Simulation summary

compound & space group & theory & remark & enthalpy of formation [eV per atom] & lab value \\
\hline
orthorhombic V$_3$FeN & Cmcm & DFT (PBEsol) & - & -0.7 & - \\
tetragonal LaIrRhSb$_2$ & P4/nmm & vdW-DF-cx & doubtful: it includes the strain energy of another functional's geometry & -0.6 & - \\
BaBe2ZnB2O6F2 & P-3 & SevenNet-0 (machine-learned potential) & - & -2.7 & - \\
rhombohedral CsO$_3$Cl & R3m & DFT (r2SCAN) & - & -0.9 & formation enthalpy -395.8 kJ/mol (single crystal, 298 K) \\